DFT results

Formula	Space group	Method	Effective mass of electrons [m_e]
PbSnBr4	R-3m, No. 166	DFT (LDA)	0.38